Calculated properties

Calculations on TiCrO$_4$(100) (space group Pmn2$_1$) (film thickness 8.7 Å) with hybrid DFT (HSE06) yield a net magnetic moment of 0.33 μB/atom.

With optB86b-vdW, we obtain for pyrite-type PdSe$_2$(010) (film thickness 9.4 Å) (remark: doubtful: it includes the strain energy of another functional's geometry) a surface energy of 0.54 J/m2.

Measurements on BaTiO3 (P4mm) find a band gap of 3.2 eV (undoped). With HSEsol, we obtain for a neutral missing O atom (VO) (next to 1 Ti) in tetragonal perovskite BaTiO$_3$ (30-site supercell) a calculated widest gap near the Fermi level of 2.958 eV, a calculated gap between filled and empty levels of 0.000 eV and a largest spin moment on one atom of 0.195 μB.

Calculations on the (11-20) surface of MgZnSSe (space group P3m1) (8.1 Å film) with SCAN yield an ionization energy of 6.40 eV.